Compound, Space group, System, Theory, Remark, Maximum zone-center phonon frequency (no LO-TO splitting) [cm^-1]
monoclinic BiInF₄, "C2/c, No. 15", -, r2SCAN, without LO-TO splitting, 477
orthorhombic CoB, "Pnma, No. 62", -, PBEsol, without LO-TO splitting, 721
Ta3HfV2C6, P4mm, -, PET-OMat-S (machine-learned potential), without LO-TO splitting, 721
orthorhombic Pb₃Ge₂Se₂Te₃, "Imm2, No. 44", using the Pb₃Sn₂Se₂Te₃ cell parameters, PET-MAD-S 1.6 (machine-learned potential), without LO-TO splitting, 153
orthorhombic CuSbS, "Pnma, No. 62", -, PET-OMAD-S (machine-learned potential), without LO-TO splitting, 321
tetragonal YScAg, "I4mm, No. 107", -, PBEsol, without LO-TO splitting, 169
cubic Sr₃InO, "Pm3̄m, No. 221", using the Ba₃InO cell parameters, r2SCAN, without LO-TO splitting, 185
cubic ScNbCo₄, "F4̄3m, No. 216", "biaxial ε_∥ = -1%, (110) plane", PET-OMat-S (machine-learned potential), without LO-TO splitting, 343